Relaxed structures from a DFT study of interstitial H near the interface of HfSiO4 on Si(001)

They can include metastable forms and reference structures, such as a clean host or a free molecule. Learned potentials proposed many of the starting structures, and made any amorphous part.

A periodic cell (H5Hf19O88Si123, net moment 1 μB), relaxed in r2SCAN:
235
Lattice="10.8885 0 0 0 10.8885 0 -1.2979 0.0441 32.6726" pbc="T T T"
O 9.242 1.429 0.134
O 1.206 3.938 0.053
O 3.591 6.818 0.063
Si 0.253 5.224 0.447
Si 4.826 5.776 0.429
Si 5.632 10.25 0.435
Si 8.103 2.503 0.626
Si 7.436 8.655 0.611
Si 10.349 0.351 0.682
Si 2.279 2.886 0.741
Si 2.551 7.928 0.718
Si 9.329 4.182 1.726
Si 6.48 1.242 1.759
Si 6.453 6.88 1.782
Si 3.848 9.534 1.84
Si 3.843 4.154 1.895
Si 9.192 9.571 1.875
Si 1.038 1.417 2.039
Si 1.105 6.726 2.052
Si 5.19 2.691 3.143
Si 7.888 5.495 3.073
Si 10.562 8.174 3.212
Si 2.472 10.889 3.212
Si 7.856 0.027 3.271
Si 10.574 2.844 3.29
Si 5.125 8.155 3.273
Si 2.505 5.429 3.38
Si 6.564 4.097 4.485
Si 1.097 9.522 4.55
Si 3.801 1.391 4.566
Si 9.219 1.419 4.606
Si 9.194 6.817 4.555
Si 6.499 9.539 4.614
Si 1.076 4.103 4.681
Si 3.824 6.829 4.69
Si 5.132 0.026 5.949
Si 10.624 0.016 5.904
Si 7.863 2.774 5.947
Si 5.216 5.429 5.934
Si 2.436 2.709 5.98
Si 10.57 5.487 5.96
Si 2.425 8.196 5.978
Si 7.853 8.158 5.952
Si 1.067 1.352 7.337
Si 6.467 1.428 7.288
Si 3.811 4.104 7.293
Si 9.232 4.109 7.334
Si 1.055 6.835 7.313
Si 6.526 6.797 7.344
Si 9.282 9.503 7.258
Si 3.785 9.561 7.338
H 8.915 0.815 7.44
Si 7.944 0.106 8.574
Si 2.447 5.479 8.635
Si 2.432 0.018 8.714
Si -0.284 2.745 8.691
Si 5.145 2.766 8.674
Si 7.89 5.458 8.718
Si -0.282 8.186 8.679
Si 5.16 8.189 8.683
Si 3.818 1.403 10.035
Si 1.112 4.122 10.016
Si 3.777 6.827 10.039
Si 6.559 9.56 10.015
Si 9.228 1.397 10.065
Si 6.507 4.096 10.067
Si 9.252 6.846 10.05
Si 1.064 9.531 10.06
Si 5.198 0.047 11.371
Si 7.845 2.715 11.436
Si 2.493 2.788 11.386
Si -0.247 5.49 11.372
Si 5.142 5.479 11.406
Si 2.425 8.173 11.43
Si 7.892 8.2 11.415
Si -0.314 10.897 11.39
Si 1.107 1.387 12.636
Si 9.25 4.127 12.67
Si 3.841 9.565 12.711
Si 3.831 4.129 12.828
Si 1.072 6.811 12.825
Si 6.496 6.841 12.761
Si 9.233 9.561 12.806
Si 6.486 1.361 12.852
Si -0.229 2.761 13.933
Si 2.45 0.049 14.003
Si 7.856 5.415 14.045
Si 5.171 8.254 14.14
Si 5.152 2.753 14.244
Si 2.47 5.481 14.206
Si -0.318 8.179 14.17
Si 7.849 10.869 14.214
Si 9.318 1.454 15.298
Si 1.056 4.043 15.421
Si 9.089 6.832 15.44
Si 1.158 9.573 15.401
Si 3.668 1.387 15.511
Si 3.859 6.88 15.549
Si 6.606 4.083 15.576
Si 6.522 9.502 15.69
Si -0.126 0.2 16.608
Si -0.498 5.307 16.588
Si 5.624 5.882 16.716
Si 8.358 2.973 16.797
Si 2.737 8.533 16.825
Si 4.897 10.797 16.829
Si 2.013 2.452 16.892
Si 7.321 7.552 16.893
O 9.363 4.207 17.255
O 0.899 1.281 17.379
O 3.849 9.646 17.53
H 9.987 10.335 17.623
O 0.323 6.186 17.678
O 5.354 0.825 18.116
O 8.199 2.047 18.102
H 5.247 5.527 18.106
O 2.069 8.215 18.287
O 2.375 2.99 18.374
O 7.623 7.545 18.507
Hf 0.575 7.173 19.316
O 3.143 0.648 19.622
Si 4.775 1.004 19.611
O -0.323 0.457 19.839
O 9.904 8.569 19.776
Hf 3.187 9.421 19.895
Hf 8.829 1.728 19.959
Hf 1.508 2.102 19.981
O 9.803 5.891 20.01
O -0.125 3.267 20.148
O 4.147 7.737 20.093
O 5.082 2.451 20.235
O 7.501 0.391 20.304
O 4.325 5.05 20.254
O 1.936 6.257 20.328
O 1.262 9.222 20.344
O 8.313 3.643 20.449
Hf 8.233 7.295 20.371
Si -0.239 9.849 20.511
O 5.192 10.541 20.476
Si 9.704 4.393 20.723
Si 3.508 6.374 20.738
Si 4.232 3.623 21.012
O 2.691 3.173 21.095
O 7.59 8.993 21.278
Si 6.612 10.367 21.445
O 7.035 6.229 21.661
O 1.378 0.952 21.889
O 9.326 1.666 22.108
O 3.161 9.764 22.055
O -0.635 9.909 22.073
O 9.947 4.735 22.299
O 3.613 6.574 22.319
O 9.285 7.365 22.353
O 4.893 3.885 22.504
O 5.728 9.249 22.611
Si 2.658 0.299 22.716
O 6.906 0.576 22.656
O 3.828 1.356 22.919
Si 8.013 1.674 23.124
Si 9.651 6.038 23.227
Hf 7.337 8.008 23.202
Hf -0.19 0.4 23.317
Hf 6.542 5.044 23.331
Hf 4.122 8.196 23.327
O 7.331 3.116 23.371
O 5.727 6.97 23.906
O 2.072 7.997 24.022
O 8.239 5.904 24.06
O 1.845 10.905 24.105
Hf 4.566 2.683 24.201
O 0.035 6.185 24.187
O 8.898 1.001 24.354
O 7.831 9.147 24.666
Si 1.336 6.82 24.884
O 5.671 1.306 25.017
O -0.24 10.024 24.957
O 5.613 4.385 25.169
O 2.436 5.666 25.212
O 3.968 9.214 25.166
O 3.002 3.114 25.329
Hf 1.739 9.434 25.726
Hf 8.857 10.326 25.799
Si 2.52 4.39 26.207
O 0.959 7.68 26.204
Si 5.905 1.099 26.581
Si 4.527 9.268 26.691
O 7.442 0.686 26.92
O 1.061 4.279 26.932
O -1.057 1.18 26.95
O 5.652 8.163 27.062
O 5.06 10.729 27.084
Hf 5.705 4.423 27.212
O 1.202 10.629 27.221
O 5.615 2.495 27.305
O 3.581 4.611 27.445
O 8.978 9.175 27.405
O 3.158 9.099 27.523
O 7.624 4.715 27.733
Si 0.206 0.779 27.82
O 1.131 2.018 28.394
O 5.186 6.144 28.643
Si 5.799 7.651 28.621
Hf 8.405 1.1 28.68
Hf 0.597 4.097 28.779
O 9.566 3.209 28.887
Si 8.471 8.893 28.905
Si 8.644 4.602 28.985
O 7.383 7.679 28.998
O 3.539 0.848 29.055
O -0.925 5.613 29.055
O -0.591 0.305 29.185
O 5.248 3.809 29.543
O 7.838 10.269 29.467
Si 2.311 1.698 29.574
O 1.618 5.719 29.637
O 4.906 8.569 29.585
Hf 3.677 5.047 29.696
Hf 3.347 9.78 29.66
O 7.17 2.077 29.785
O -1.087 8.511 29.82
O 2.407 3.311 29.892
O 1.616 8.774 29.924
O 7.72 4.556 30.328
Si 6.545 3.403 30.428
Hf 0.176 7.018 30.395
O 1.578 0.67 30.604
Hf 0.196 10.102 30.738
O 3.978 5.389 31.585
O 3.852 10.267 31.556
O -0.952 6.101 31.717
H 6.566 8.294 31.916
O 6.11 3.196 31.963
O -1.042 10.796 32.042
O 0.4 8.427 32.057
H 1.687 2.22 32.328

A periodic cell (H5Hf19O88Si123, net moment 1 μB), relaxed in r2SCAN:
235
Lattice="10.8885 0 0 0 10.8885 0 -1.2979 0.0441 32.6726" pbc="T T T"
O 9.246 1.431 0.138
O 1.208 3.939 0.063
O 3.592 6.817 0.069
Si 4.825 5.774 0.434
Si 5.628 10.249 0.442
Si 0.253 5.225 0.452
Si 8.106 2.503 0.629
Si 7.434 8.654 0.621
Si 10.351 0.35 0.687
Si 2.283 2.886 0.746
Si 2.55 7.927 0.722
Si 9.33 4.183 1.73
Si 6.482 1.242 1.762
Si 6.452 6.875 1.788
Si 3.843 9.532 1.848
Si 3.843 4.154 1.905
Si 9.19 9.574 1.883
Si 1.042 1.416 2.043
Si 1.103 6.727 2.058
Si 5.194 2.689 3.147
Si 7.89 5.491 3.084
Si 10.557 8.173 3.22
Si 2.468 10.887 3.226
Si 7.857 0.033 3.28
Si 10.581 2.847 3.29
Si 5.125 8.152 3.276
Si 2.5 5.428 3.388
Si 6.565 4.09 4.496
Si 3.816 1.381 4.57
Si 9.228 1.431 4.608
Si 9.19 6.818 4.564
Si 1.086 9.52 4.565
Si 6.501 9.534 4.616
Si 1.076 4.097 4.693
Si 3.823 6.829 4.693
Si 10.612 0.02 5.909
Si 5.22 5.433 5.936
Si 5.148 0.021 5.956
Si 2.462 2.709 5.972
Si 7.876 2.777 5.958
Si 10.569 5.491 5.964
Si 2.426 8.198 5.983
Si 7.859 8.168 5.96
H -0.131 2.629 6.95
Si 1.089 1.343 7.319
Si 6.512 1.397 7.296
Si 3.829 4.097 7.294
Si 9.197 4.157 7.348
Si 1.049 6.843 7.315
Si 6.514 6.815 7.344
Si 9.248 9.547 7.275
Si 3.792 9.558 7.339
Si 2.447 5.475 8.624
Si 7.872 10.899 8.626
Si 5.17 2.75 8.665
Si -0.31 2.761 8.68
Si 7.853 5.494 8.729
Si -0.296 8.206 8.664
Si 5.145 8.183 8.683
Si 2.453 10.883 8.727
Si 3.828 1.399 10.03
Si 9.202 1.356 10.013
Si 1.116 4.122 10.005
Si 3.768 6.82 10.037
Si 9.244 6.862 10.045
Si 6.535 9.548 10.028
Si 6.497 4.099 10.066
Si 1.062 9.522 10.056
Si 5.182 0.036 11.38
Si 7.843 2.705 11.405
Si 2.49 2.777 11.373
Si -0.262 5.489 11.354
Si 5.131 5.473 11.406
Si 2.416 8.164 11.428
Si 7.881 8.196 11.42
Si -0.318 10.894 11.366
Si 1.097 1.382 12.621
Si 9.243 4.115 12.65
Si 3.826 9.557 12.714
Si 6.485 1.356 12.84
Si 3.819 4.123 12.822
Si 1.062 6.801 12.816
Si 6.488 6.833 12.762
Si 9.226 9.564 12.796
Si -0.235 2.758 13.921
Si 2.434 0.043 13.997
Si 7.849 5.4 14.035
Si 5.163 8.247 14.139
Si 5.146 2.747 14.234
Si 2.459 5.474 14.202
Si -0.327 8.175 14.158
Si 7.845 10.869 14.208
Si 9.314 1.454 15.291
Si 1.046 4.036 15.417
Si 9.081 6.823 15.426
Si 1.145 9.566 15.396
Si 3.661 1.381 15.501
Si 3.849 6.873 15.547
Si 6.598 4.075 15.57
Si 6.517 9.497 15.684
Si -0.135 0.196 16.603
Si -0.506 5.304 16.581
Si 5.618 5.876 16.709
Si 8.352 2.969 16.793
Si 2.729 8.529 16.821
Si 4.89 10.792 16.822
Si 2.006 2.444 16.886
Si 7.316 7.545 16.885
O 9.352 4.208 17.25
O 0.895 1.272 17.372
O 3.842 9.641 17.523
H 9.972 10.337 17.619
O 0.315 6.184 17.671
O 5.346 0.821 18.109
O 8.197 2.043 18.097
H 5.246 5.518 18.1
O 2.061 8.213 18.283
O 2.368 2.983 18.368
O 7.622 7.536 18.499
Hf 0.569 7.168 19.312
O 3.138 0.643 19.618
Si 4.771 1 19.606
O -0.325 0.452 19.837
O 9.899 8.565 19.772
Hf 3.182 9.416 19.891
Hf 8.826 1.723 19.955
Hf 1.504 2.098 19.978
O 9.799 5.886 20.006
O -0.128 3.262 20.144
O 4.143 7.732 20.084
O 5.078 2.447 20.231
O 7.497 0.387 20.3
O 4.322 5.046 20.25
O 1.933 6.252 20.321
O 1.257 9.215 20.344
O 8.309 3.638 20.447
Hf 8.229 7.29 20.365
Si -0.243 9.844 20.509
O 5.188 10.537 20.471
Si 9.7 4.389 20.719
Si 3.504 6.37 20.732
Si 4.229 3.619 21.008
O 2.688 3.169 21.091
O 7.585 8.988 21.273
Si 6.608 10.363 21.441
O 7.032 6.224 21.657
O 1.375 0.948 21.886
O 9.323 1.661 22.105
O 3.158 9.76 22.052
O -0.64 9.905 22.071
O 9.944 4.731 22.295
O 3.609 6.574 22.313
O 9.282 7.361 22.349
O 4.889 3.881 22.5
O 5.724 9.246 22.608
Si 2.655 0.295 22.714
O 6.902 0.571 22.652
O 3.824 1.352 22.918
Si 8.009 1.67 23.121
Si 9.648 6.034 23.223
Hf 7.334 8.004 23.198
Hf -0.193 0.395 23.315
Hf 6.54 5.04 23.328
Hf 4.119 8.193 23.326
O 7.327 3.112 23.368
O 5.724 6.966 23.902
O 2.069 7.993 24.021
O 8.237 5.9 24.056
O 1.841 10.9 24.102
Hf 4.563 2.68 24.199
O 0.032 6.182 24.183
O 8.894 0.996 24.351
O 7.83 9.141 24.663
Si 1.333 6.817 24.881
O 5.67 1.304 25.016
O -0.243 10.021 24.956
O 5.612 4.382 25.168
O 2.433 5.662 25.21
O 3.965 9.209 25.167
O 3 3.111 25.328
Hf 1.736 9.431 25.725
Hf 8.854 10.322 25.798
Si 2.519 4.388 26.207
O 0.956 7.677 26.202
Si 5.903 1.096 26.579
Si 4.523 9.265 26.692
O 7.44 0.681 26.919
O 1.06 4.276 26.932
O -1.06 1.176 26.95
O 5.65 8.162 27.064
O 5.055 10.728 27.083
Hf 5.704 4.421 27.212
O 1.2 10.627 27.219
O 5.615 2.492 27.304
O 3.58 4.609 27.445
O 8.976 9.171 27.405
O 3.155 9.096 27.526
O 7.622 4.714 27.733
Si 0.204 0.775 27.82
O 1.129 2.014 28.395
O 5.184 6.141 28.644
Si 5.797 7.648 28.622
Hf 8.403 1.097 28.679
Hf 0.596 4.094 28.78
O 9.565 3.206 28.886
Si 8.47 8.889 28.905
Si 8.643 4.599 28.984
O 7.382 7.675 28.998
O 3.536 0.844 29.059
O -0.926 5.611 29.056
O -0.593 0.301 29.185
O 5.247 3.806 29.545
O 7.836 10.265 29.466
Si 2.309 1.694 29.576
O 1.617 5.716 29.638
O 4.905 8.566 29.589
Hf 3.676 5.043 29.699
Hf 3.346 9.776 29.664
O 7.17 2.074 29.785
O -1.089 8.508 29.821
O 2.406 3.308 29.892
O 1.614 8.772 29.926
O 7.72 4.553 30.327
Si 6.546 3.401 30.429
Hf 0.176 7.016 30.396
O 1.575 0.668 30.607
Hf 0.193 10.099 30.74
O 3.974 5.384 31.589
O 3.848 10.262 31.563
O -0.95 6.097 31.72
H 6.565 8.296 31.925
O 6.113 3.194 31.964
O -1.043 10.792 32.045
O 0.4 8.424 32.059
H 1.692 2.224 32.331

A periodic cell (H5Hf19O88Si123, net moment 1 μB), relaxed in r2SCAN:
235
Lattice="10.8885 0 0 0 10.8885 0 -1.2979 0.0441 32.6726" pbc="T T T"
O 1.203 3.934 0.049
O 9.249 1.438 0.134
O 3.595 6.822 0.061
Si 0.254 5.224 0.444
Si 4.827 5.779 0.428
Si 5.631 10.251 0.436
Si 8.106 2.508 0.626
Si 7.437 8.658 0.614
Si 10.352 0.355 0.682
Si 2.281 2.887 0.737
Si 2.552 7.93 0.717
Si 9.329 4.189 1.725
Si 6.485 1.244 1.759
Si 6.454 6.881 1.784
Si 3.847 9.535 1.843
Si 3.843 4.157 1.893
Si 9.191 9.578 1.874
Si 1.045 1.418 2.038
Si 1.106 6.725 2.048
Si 5.19 2.692 3.137
Si 7.888 5.496 3.08
Si 10.56 8.172 3.203
Si 2.471 10.887 3.219
Si 7.862 0.036 3.277
Si 10.582 2.852 3.28
Si 5.129 8.158 3.273
Si 2.507 5.433 3.379
Si 6.56 4.091 4.486
Si 1.09 9.512 4.547
Si 3.809 1.389 4.566
Si 9.234 1.434 4.604
Si 9.19 6.828 4.554
Si 6.503 9.543 4.616
Si 1.076 4.109 4.679
Si 3.828 6.832 4.69
Si 10.633 0.022 5.9
Si 7.879 2.788 5.948
Si 5.221 5.434 5.934
Si 5.15 0.035 5.957
Si 2.453 2.724 5.97
Si 10.576 5.508 5.951
Si 2.429 8.199 5.977
Si 7.866 8.18 5.961
Si 1.123 1.324 7.317
Si 6.525 1.404 7.299
Si 3.827 4.102 7.296
Si 9.206 4.171 7.325
Si 1.055 6.845 7.315
Si 6.522 6.815 7.341
Si 3.793 9.563 7.335
Si 9.258 9.562 7.278
H 9.938 1.741 7.407
Si 7.88 0.018 8.641
Si 10.524 2.699 8.63
Si 2.437 5.466 8.631
Si 5.174 2.753 8.665
Si 7.874 5.491 8.726
Si -0.292 8.208 8.664
Si 5.142 8.179 8.685
Si 2.454 10.894 8.731
Si 3.833 1.406 10.036
Si 1.101 4.103 10.003
Si 3.762 6.814 10.039
Si 9.252 6.863 10.049
Si 6.535 9.546 10.027
Si 9.191 1.36 10.053
Si 6.507 4.099 10.066
Si 1.06 9.528 10.061
Si 5.184 0.034 11.384
Si 7.838 2.705 11.431
Si 2.487 2.78 11.377
Si -0.26 5.481 11.357
Si 5.133 5.473 11.406
Si 2.415 8.163 11.431
Si 7.882 8.195 11.423
Si -0.321 10.894 11.386
Si 1.1 1.382 12.631
Si 9.242 4.119 12.663
Si 3.825 9.557 12.718
Si 3.822 4.122 12.824
Si 1.061 6.799 12.819
Si 6.489 6.833 12.764
Si 9.225 9.558 12.807
Si 6.479 1.354 12.853
Si -0.234 2.758 13.928
Si 2.436 0.042 14.004
Si 7.848 5.404 14.044
Si 5.163 8.247 14.142
Si 5.143 2.747 14.243
Si 2.461 5.474 14.203
Si -0.328 8.17 14.166
Si 7.844 10.866 14.216
Si 9.314 1.452 15.296
Si 1.048 4.037 15.421
Si 9.08 6.823 15.437
Si 1.146 9.564 15.401
Si 3.66 1.38 15.509
Si 3.85 6.872 15.549
Si 6.597 4.075 15.576
Si 6.515 9.496 15.689
Si -0.135 0.195 16.608
Si -0.506 5.302 16.587
Si 5.617 5.875 16.715
Si 8.352 2.968 16.797
Si 2.729 8.527 16.825
Si 4.89 10.791 16.827
Si 2.006 2.445 16.89
Si 7.313 7.545 16.892
O 9.355 4.203 17.255
O 0.893 1.273 17.377
O 3.842 9.64 17.528
H 9.973 10.335 17.623
O 0.316 6.182 17.676
O 5.348 0.82 18.113
O 8.195 2.041 18.1
H 5.241 5.519 18.106
O 2.062 8.21 18.287
O 2.368 2.984 18.372
O 7.618 7.538 18.506
Hf 0.569 7.167 19.316
O 3.138 0.643 19.621
Si 4.771 1 19.609
O -0.326 0.452 19.839
O 9.899 8.564 19.775
Hf 3.182 9.416 19.894
Hf 8.825 1.723 19.957
Hf 1.503 2.097 19.98
O 9.798 5.886 20.01
O -0.129 3.262 20.148
O 4.142 7.732 20.091
O 5.078 2.447 20.233
O 7.497 0.387 20.303
O 4.32 5.046 20.252
O 1.932 6.251 20.327
O 1.257 9.216 20.345
O 8.308 3.638 20.449
Hf 8.228 7.29 20.37
Si -0.243 9.844 20.511
O 5.188 10.537 20.474
Si 9.699 4.388 20.722
Si 3.503 6.369 20.737
Si 4.228 3.619 21.01
O 2.687 3.169 21.094
O 7.586 8.989 21.277
Si 6.608 10.363 21.444
O 7.031 6.225 21.66
O 1.374 0.948 21.888
O 9.322 1.662 22.107
O 3.157 9.76 22.054
O -0.64 9.905 22.073
O 9.943 4.73 22.298
O 3.609 6.57 22.318
O 9.281 7.361 22.352
O 4.889 3.88 22.502
O 5.724 9.246 22.611
Si 2.655 0.295 22.716
O 6.902 0.571 22.655
O 3.825 1.351 22.919
Si 8.009 1.67 23.123
Si 9.647 6.034 23.226
Hf 7.333 8.004 23.201
Hf -0.193 0.396 23.316
Hf 6.539 5.04 23.329
Hf 4.118 8.192 23.327
O 7.327 3.112 23.369
O 5.724 6.966 23.905
O 2.068 7.994 24.021
O 8.236 5.9 24.059
O 1.841 10.901 24.104
Hf 4.563 2.679 24.199
O 0.032 6.182 24.186
O 8.894 0.997 24.353
O 7.829 9.143 24.666
Si 1.333 6.817 24.882
O 5.67 1.304 25.016
O -0.243 10.021 24.956
O 5.611 4.382 25.168
O 2.434 5.663 25.21
O 3.965 9.21 25.166
O 3 3.111 25.328
Hf 1.737 9.431 25.726
Hf 8.854 10.323 25.799
Si 2.519 4.388 26.206
O 0.957 7.677 26.203
Si 5.903 1.097 26.58
Si 4.524 9.266 26.691
O 7.44 0.682 26.919
O -1.06 1.178 26.949
O 1.06 4.277 26.931
O 5.651 8.163 27.063
O 5.057 10.728 27.082
Hf 5.704 4.422 27.211
O 1.199 10.628 27.22
O 5.615 2.493 27.304
O 3.58 4.61 27.444
O 8.976 9.172 27.405
O 3.156 9.098 27.524
O 7.622 4.715 27.731
Si 0.204 0.778 27.818
O 1.129 2.017 28.393
O 5.184 6.143 28.642
Si 5.798 7.65 28.621
Hf 8.403 1.1 28.678
Hf 0.596 4.096 28.778
O 9.565 3.209 28.885
Si 8.47 8.892 28.905
Si 8.643 4.602 28.982
O 7.382 7.678 28.998
O 3.538 0.847 29.055
O -0.925 5.613 29.052
O -0.593 0.304 29.184
O 5.248 3.808 29.542
O 7.836 10.268 29.466
Si 2.31 1.697 29.572
O 1.618 5.718 29.636
O 4.904 8.567 29.586
Hf 3.677 5.046 29.695
Hf 3.347 9.78 29.661
O 7.17 2.077 29.785
O -1.088 8.51 29.819
O 2.406 3.309 29.89
O 1.615 8.774 29.924
O 7.72 4.556 30.325
Si 6.546 3.404 30.427
Hf 0.177 7.019 30.392
O 1.577 0.669 30.602
Hf 0.194 10.102 30.737
O 3.979 5.389 31.584
O 3.851 10.267 31.558
O -0.949 6.1 31.714
H 6.567 8.299 31.919
O 6.111 3.198 31.962
O -1.042 10.797 32.041
O 0.4 8.428 32.056
H 1.692 2.224 32.324

A periodic cell (H5Hf19O88Si123, charge +1), relaxed in r2SCAN:
235
Lattice="10.8885 0 0 0 10.8885 0 -1.2979 0.0441 32.6726" pbc="T T T"
O 9.232 1.439 0.131
O 1.201 3.949 0.05
O 3.592 6.828 0.068
Si 0.25 5.239 0.432
Si 4.827 5.785 0.41
Si 5.621 10.26 0.419
Si 8.097 2.518 0.613
Si 7.432 8.671 0.594
Si 10.341 0.359 0.666
Si 2.278 2.896 0.724
Si 2.546 7.938 0.705
Si 6.474 1.252 1.742
Si 9.328 4.195 1.71
Si 6.451 6.895 1.762
Si 3.842 9.541 1.834
Si 3.84 4.166 1.879
Si 9.187 9.579 1.862
Si 1.031 1.428 2.017
Si 1.101 6.738 2.043
Si 7.892 5.52 3.049
Si 5.185 2.7 3.12
Si 10.555 8.184 3.204
Si 2.447 10.891 3.193
Si 7.85 0.038 3.251
Si 10.577 2.859 3.269
Si 5.125 8.162 3.258
Si 2.503 5.439 3.366
Si 6.55 4.131 4.445
Si 3.771 1.408 4.527
Si 9.188 6.83 4.549
Si 9.222 1.426 4.575
Si 1.076 9.535 4.553
Si 6.508 9.542 4.595
Si 1.074 4.114 4.666
Si 3.819 6.842 4.676
Si 10.618 0.05 5.906
Si 7.904 2.842 5.88
Si 5.212 5.445 5.923
Si 10.574 5.5 5.946
Si 5.083 10.892 5.89
Si 2.433 2.722 5.965
Si 2.421 8.205 5.971
Si 7.852 8.169 5.955
Si 6.291 1.626 7.056
Si 1.082 1.36 7.329
Si 3.799 4.123 7.279
Si 9.244 4.13 7.335
Si 1.066 6.83 7.309
Si 6.531 6.796 7.339
Si 9.31 9.498 7.252
Si 3.779 9.561 7.344
H 7.213 0.686 7.934
Si 2.439 5.473 8.64
Si 2.427 0.016 8.716
Si -0.272 2.744 8.672
Si 5.122 2.801 8.69
Si 7.894 5.465 8.719
Si -0.26 8.174 8.68
Si 5.151 8.167 8.678
Si 8.116 10.674 8.874
Si 3.825 1.384 10.034
Si 1.114 4.108 10.024
Si 3.776 6.81 10.047
Si 9.277 1.398 10.085
Si 6.526 4.097 10.069
Si 9.264 6.838 10.055
Si 1.077 9.519 10.068
Si 6.519 9.482 10.095
Si 5.19 0.037 11.4
Si 7.845 2.696 11.437
Si 2.504 2.774 11.39
Si -0.243 5.476 11.379
Si 5.146 5.464 11.414
Si 2.431 8.157 11.441
Si -0.283 10.877 11.417
Si 7.905 8.15 11.463
Si 1.129 1.377 12.655
Si 9.255 4.108 12.673
Si 3.838 9.547 12.731
Si 3.836 4.116 12.836
Si 1.076 6.796 12.833
Si 6.495 6.806 12.794
Si 9.239 9.548 12.822
Si 6.493 1.347 12.865
Si -0.222 2.749 13.94
Si 2.456 0.032 14.024
Si 7.861 5.383 14.064
Si 2.474 5.468 14.215
Si -0.313 8.16 14.18
Si 5.175 8.237 14.158
Si 7.854 10.855 14.225
Si 5.157 2.741 14.253
Si 9.322 1.442 15.301
Si 1.059 4.031 15.429
Si 9.092 6.813 15.445
Si 1.157 9.554 15.411
Si 3.677 1.376 15.521
Si 6.608 4.063 15.595
Si 3.858 6.865 15.564
Si 6.528 9.487 15.699
Si -0.128 0.182 16.611
Si -0.491 5.297 16.6
Si 5.626 5.867 16.727
Si 8.365 2.957 16.809
Si 2.738 8.523 16.84
Si 4.904 10.784 16.838
Si 2.014 2.437 16.899
Si 7.325 7.536 16.901
O 9.367 4.194 17.256
O 0.903 1.262 17.363
O 3.856 9.633 17.519
H 9.98 10.322 17.625
O 0.33 6.182 17.678
O 5.36 0.813 18.12
O 8.209 2.022 18.101
H 5.25 5.51 18.116
O 2.063 8.215 18.294
O 2.371 2.977 18.377
O 7.629 7.533 18.507
Hf 0.575 7.166 19.329
O 3.144 0.64 19.62
Si 4.777 0.997 19.616
O -0.319 0.446 19.841
O 9.903 8.563 19.778
Hf 3.187 9.418 19.928
Hf 8.832 1.714 19.969
Hf 1.512 2.099 20.002
O 9.806 5.883 20.01
O 4.15 7.732 20.085
O 5.084 2.447 20.231
O -0.12 3.26 20.153
O 4.331 5.046 20.25
O 7.499 0.383 20.308
O 1.942 6.249 20.328
O 8.316 3.634 20.442
Hf 8.235 7.288 20.381
O 1.259 9.204 20.36
Si -0.24 9.84 20.519
O 5.19 10.535 20.484
Si 9.704 4.386 20.725
Si 3.515 6.37 20.737
Si 4.24 3.621 21.011
O 2.698 3.174 21.101
O 7.589 8.986 21.282
Si 6.612 10.36 21.453
O 7.036 6.222 21.662
O 1.381 0.947 21.891
O 9.326 1.661 22.109
O 3.16 9.759 22.064
O -0.639 9.907 22.08
O 9.943 4.728 22.3
O 3.62 6.574 22.316
O 9.288 7.358 22.351
O 4.9 3.881 22.502
O 5.727 9.243 22.617
Si 2.659 0.296 22.725
O 6.905 0.571 22.661
O 3.83 1.352 22.917
Si 8.013 1.671 23.127
Si 9.654 6.033 23.228
Hf 7.34 8.002 23.208
Hf -0.191 0.397 23.323
Hf 6.547 5.037 23.334
Hf 4.128 8.186 23.34
O 7.336 3.115 23.372
O 5.73 6.964 23.914
O 2.073 7.997 24.024
O 8.241 5.905 24.062
O 1.843 10.906 24.111
Hf 4.561 2.682 24.199
O 0.039 6.181 24.186
O 8.899 0.998 24.355
O 7.83 9.145 24.668
Si 1.338 6.818 24.883
O 5.668 1.31 25.017
O -0.241 10.021 24.962
O 5.611 4.383 25.166
O 2.443 5.667 25.208
O 3.964 9.217 25.171
O 2.999 3.111 25.329
Hf 1.733 9.432 25.727
Hf 8.853 10.325 25.8
Si 2.519 4.39 26.202
O 0.961 7.676 26.206
Si 5.903 1.103 26.58
Si 4.527 9.275 26.692
O 7.439 0.683 26.918
O -1.061 1.183 26.945
O 1.058 4.284 26.924
O 5.655 8.175 27.068
O 5.051 10.739 27.087
Hf 5.706 4.428 27.204
O 1.196 10.621 27.233
O 5.625 2.5 27.308
O 3.578 4.61 27.444
O 8.971 9.175 27.407
O 3.16 9.1 27.53
O 7.62 4.728 27.73
Si 0.202 0.782 27.814
O 1.128 2.022 28.386
O 5.18 6.151 28.637
Si 5.794 7.657 28.624
Hf 8.398 1.109 28.673
Hf 0.593 4.101 28.769
O 9.562 3.22 28.881
Si 8.461 8.901 28.905
Si 8.641 4.614 28.979
O 7.376 7.685 29.009
O 3.533 0.85 29.055
O -0.928 5.625 29.052
O -0.6 0.317 29.183
O 5.244 3.815 29.54
O 7.832 10.278 29.467
Si 2.306 1.703 29.567
O 1.615 5.725 29.629
O 4.898 8.57 29.593
Hf 3.338 9.779 29.639
Hf 3.673 5.051 29.677
O 7.172 2.084 29.793
O -1.094 8.521 29.818
O 2.401 3.315 29.887
O 1.603 8.775 29.916
O 7.719 4.567 30.325
Si 6.544 3.415 30.421
Hf 0.172 7.027 30.371
O 1.57 0.678 30.601
Hf 0.19 10.109 30.724
O 3.977 5.397 31.575
O 3.836 10.273 31.551
O -0.955 6.117 31.711
H 6.566 8.31 31.901
O 6.104 3.215 31.959
O -1.049 10.798 32.035
O 0.398 8.438 32.052
H 1.687 2.228 32.314
